| Crystal | Symmetry | Case | Method | Remark | Result |
|---|---|---|---|---|---|
| supported Rh_4 cluster on bare TaC(100) | - | lowest-energy 3D or upright configuration | r²SCAN+rVV10 | - | closest Rh···Rh contact within the cluster 2.49 Å; nearest-neighbor distance to a surface C atom 1.90 Å; net Bader charge of the cluster -1.24 e; net spin magnetisation of the cluster by Hirshfeld partitioning 0.0 μB; metal–support adhesion energy of the whole cluster, with the free cluster held in its adsorbed shape (positive if bound) 11.65 eV |
| scandium trialuminide (332) surface | - | L12 structure, unreconstructed, vicinal to (111), lowest-energy edge termination in PBEsol at midway chemical potentials, whose least coordinated atom is Al with 7 neighbours, with 0.33 fewer Sc atoms per period than the crystal and its terraces would have | RPBE on rescaled PBEsol geometries | not checked against measurements | specific surface energy (chemical potentials midway between the pure elements' limits) 1.2 J/m^2 |
| dissociation of adsorbed SiH₃CH₃ into adsorbed SiH₂CH₃ and an adsorbed H atom on Ni-terminated δ-Ni₂Si(100) (axes b < a < c) | - | - | r²SCAN+rVV10//rev-vdW-DF2 | not checked against measurements | ΔEr (each adsorbed species calculated separately) -0.55 eV |
| Y-doped CaTiO₃ perovskite with 1 Y on Ti sites and 1 interstitial hydrogen per 8 f.u. | - | lowest-energy configuration found, zero stress, space group P1, pseudocubic axes a ≤ b ≤ c, single-domain response at 0 K and constant strain | DFT-LDA | the same calculation in r2SCAN+rVV10 missed its lab check; a very soft mode makes the permittivity uncertain along one axis; the cell is polar, so this may be a frozen ferroelectric's response; r2SCAN+rVV10 overestimates undoped CaTiO3's permittivity | avg. static dielectric constant κ 105; static dielectric constant ε0 in the a direction 78.7; static dielectric constant along b 186; static dielectric constant along c 49.3 |
| the gas-phase ligand exchange Ru(dmpd)2 + Al(CH3)3 → Ru(dmpd)(CH3) + Al(dmpd)(CH3)2 | - | dmpd: 2,4-dimethylpentadienyl | PW6B95-D3(BJ)//ωB97X-D3(BJ) | not checked against measurements | relative enthalpy ΔH of the singlet TS in step 1 of 2 at 298 K (separated reactants as zero) 45.2 kJ/mol |
| amorphous SiO₂ with 4.1 OH per 100 Å² of surface | - | reaction O-H* + MoO2Br2 → O-MoO2Br* + HBr at a full inhibitor layer of bis(dimethylamino)dimethylsilane (bound by SiMe2(NMe2)2 + H* → SiC4H12N* + C2H7N; 2.1 per nm²), less one molecule per cell,, lateral cell area 1.45 nm², under 10 Pa of gas | transition-state theory on r²SCAN+rVV10 | not checked against measurements; a higher saddle may lie on the way; an unconfirmed saddle; one patch of a glass that a learned potential made; the reference layer relaxed to a lower form; the slab has a lower form; with estimated vibrations | Arrhenius activation energy of the surface reaction starting from the adsorbed state at 400 °C 0.71 eV; base-10 logarithm of the Arrhenius A factor for reaction from the adsorbed precursor state in s⁻¹ at 400 °C 12.9; log10(k/s⁻¹) from the adsorbed state at 400 °C 7.6; log10 of the backward rate constant (s⁻¹) at 400 °C 10.4; base-10 logarithm of the reactive sticking coefficient, 400 °C -4.5 |
| bare Si(100), with buckled dimers (p(2×2)) | - | Ti atom (bonded to 4 O, and to 2 Si of the surface) of intact adsorbed Ti(OMe)4, coverage 0.85 per nm² | r²SCAN on r²SCAN+rVV10 geometries | less sure, as electrons probably drifted into a level that the hole pulls down | net Bader charge of the core-ionized titanium atom, core-hole charge included 1.77 e; extra electrons in the adsorbate's Bader volumes with the core hole relative to the ground state (overestimate of charge transfer) 0.86 |
| Al vacancy on Al/Ti-terminated D022 Al3Ti(112) | - | unreconstructed | DFT (PBEsol) | the same calculation in r2SCAN missed its lab check on pure metals' adatoms; its lowest form is Ti vacancy plus Ti on Al's site; this ideal face wouldn't be stable in equilibrium | activation energy for migration along [111̄] 1.55 eV; sum of formation and migration energies for diffusion along [111̄], stoichiometric composition at 300 °C 2.82 eV; saddle-point energy for migration along [111̄] relative to the path's lowest metastable state 1.20 eV; migration energy perpendicular to [111̄] 0.98 eV; Q⊥ (E_f + Em) for diffusion perpendicular to [111̄], stoichiometric crystal at 300 °C 2.25 eV; migration energy barrier Em across [111̄] with respect to the path's lowest metastable configuration 0.63 eV |
| gas-phase oxidative addition WCp2 + SiH2Cl2 → WH(SiHCl2)Cp2 | - | - | transition-state theory with Eckart tunneling on ωB97M-V//ωB97X-D3(BJ) | this method missed its lab check on rates; part of the path wasn't followed, so the barrier may be higher; needs a change of spin, so may be far slower; overstated, as the saddle lies below the reactants; may be far slower at low pressure; strong spin-orbit coupling is left out | base-10 logarithm of the probability of reaction per collision on the triplet surface at 100 °C in the high-pressure limit -6.8; base-10 logarithm of the probability of reaction per collision on the triplet surface at 200 °C in the high-pressure limit -6.6; base-10 logarithm of the probability of reaction per collision on the triplet surface at 300 °C in the high-pressure limit -6.5; base-10 logarithm of the probability of reaction per collision on the triplet surface at 400 °C in the high-pressure limit -6.4 |
| the reaction Mo(CO)3* → Mo(CO)2* + CO* on Mo(321) | - | - | harmonic transition-state theory on r²SCAN+rVV10//rev-vdW-DF2 | the same calculation in rev-vdW-DF2 missed its lab check on barriers | base-10 logarithm of the forward reaction rate constant in s⁻¹ at 200 °C 8.3; base-10 logarithm of the forward reaction rate constant in s⁻¹ at 300 °C 9.2; base-10 logarithm of the forward reaction rate constant in s⁻¹ at 400 °C 9.8; log10(k_rev/s⁻¹) at 300 °C, per site at unit coverages 7.3 |
| aqueous conversion of [Fe(H2PO2)(H2O)5]²⁺ (octahedral, sextet, ligand bound by 1 O) to [Fe(H3PO2)(OH)(H2O)4]²⁺ (octahedral, sextet, ligand bound by 1 O, protonated at O) | - | balanced by liquid water; ligand, in any protonation state: hypophosphite | r²SCAN-D4/SMD//B3LYP-D4 with no outer waters | not checked against measurements | standard free energy change ΔG° at 25 °C 2.2 kJ/mol |
| protonolysis reaction In(CH₃)₃(g) + CH₃OH(g) → In(CH₃O)(CH₃)₂(g) + CH₄(g) | - | - | transition-state theory with Eckart tunneling on r²SCAN-D4//ωB97X-D3(BJ) | the same calculation in ωB97M-V missed its lab check on rates | log10 of the high-pressure-limit rate constant (cm³ molecule⁻¹ s⁻¹) at 100 °C -16.2; log10 of the high-pressure-limit rate constant (cm³ molecule⁻¹ s⁻¹) at 200 °C -15.8; log10 of the high-pressure-limit rate constant (cm³ molecule⁻¹ s⁻¹) at 300 °C -15.6; log10 of the high-pressure-limit rate constant (cm³ molecule⁻¹ s⁻¹) at 400 °C -15.3 |
| gas-phase dissociative ionization e⁻ + [GaH3]2 → GaH3⁺ (as loosely held pieces) + GaH3 + 2 e⁻ | - | - | r²SCAN-D4//ωB97X-D3(BJ) | not checked against measurements | thermochemical threshold at 0 K 11.34 eV |
| H-covered Ge(111) | - | reaction H(g) + H* → H2(g) (abstraction by a radical) at a surface Ge atom, 1.25 nm² cell | r²SCAN+rVV10 | this method missed its lab check on barriers; no saddle was found | activation energy relative to the initial point of the path 0.00 eV |
| amorphous oxide with a metal composition of In:Ga:Zn = 4:2:3 | - | Zn atom (neighbours O at 1.95, 1.96, 1.97 and 2.07 Å; nearest metal Zn at 2.93 Å; 2.36 Å from the defect) at an O vacancy (charge +2; the missing O was bonded to 2 In and 2 Zn; nearest metals In at 2.2 Å, Zn at 2.3 Å, Zn at 2.4 Å, In at 2.5 Å and In at 3.4 Å) | r2SCAN meta-GGA | not checked against measurements; a learned potential made the glass; without the cell's charged background, about 0.2 eV higher per unit of positive charge; with the core hole its sign may differ | initial-state Zn 1s core-level shift (CLS) from the mean Zn binding energy in the defect-free film 0.41 eV; change in the atom's initial-state Zn 1s binding energy on introducing the defect 0.70 eV |
| bixbyite In2O3 | Ia-3 | Mg on In's site, charge 0, spin 1/2, on the In site with 6 O at a mean 2.19 Å, about C2 symmetry, nucleus: In with 6 O at 2.12 to 2.23 Å, 2.23 Å from the atom with the most spin, mean of 2 alike | PBEsol on HSE06 geometries | a lower, rearranged state exists | e²Qq/h of ¹¹⁵In 127 MHz; Voronoi spin population of the atom -0.003 electrons |